bare TiSi<sub>2</sub> (001) substrate (C54 phase), surface Ti atom (bonded to 8 Si, and to Cl and Al of the adsorbate; 0.1 Å above the adsorbate-free surface's top heavy atom) beside intact adsorbed AlCl3, adsorbate coverage of 0.64 per nm²
functional: r2SCAN+rVV10
remark: the thin slab distorts; the surface is metastable, as it has a lower form; at best metastable, as a reacted form is lower; a bond of the surface opens
shortest Ti–Si bond: 2.53 angstrom
max. Ti-Si bond distance: 2.86 angstrom
length of the Ti-Cl bond to the adsorbed species: 2.56 angstrom
length of the Ti-Al bond to the adsorbed species: 3.03 angstrom